Q: What does optB88-vdW give for a 2D sheet of monoclinic SbS$_2$ (space group C2/m) (4 layers)?
A: The E$_{vac}$ − E$_{VBM}$ is 5.00 eV.